Compound & Symmetry & Case & Functional & Calculated band gap [eV] \\
\hline
AgAuMg2Ba(1 0 0) surface & I4mm, No. 107 & film thickness 6.7 Å & HSE06 hybrid DFT & 0.00 \\